First-principles data

Compound & System & Method & Remark & Leaving-group distance d(Ta–O_lg) at the attacked Ta [angstrom] & Ta–O_mol distance at the attacked Ta [angstrom] & Separation of the migrating hydrogen from the molecule-derived oxygen [angstrom] & r(leaving O···transferred H) [angstrom] \\
\hline
glassy Ta₂O₅ & reaction Ta-O + CH3OH → Ta-OCH3 + H-O of one molecule with one Ta-O bond, at one 1.97 Å bond picked for a low transition state and for a low product, with the attacked Ta bonded to 6 O, and the leaving O to 2 Ta at an angle of 171° to the bond, in the product & r2SCAN+rVV10 & a learned potential made the glass; other bonds change too; the attacked bond doesn't fully break & 2.17 & 2.16 & 3.53 & 0.97 \\